CH₂CO adsorbed on the Pt(111) surface / rev-vdW-DF2 / shortest bond from adsorbate C to surface Pt 2.02 Å / C-H bond length within the adsorbate 1.10 Å / C-C bond length within the adsorbate 1.50 Å / C-O bond length within the adsorbate 1.20 Å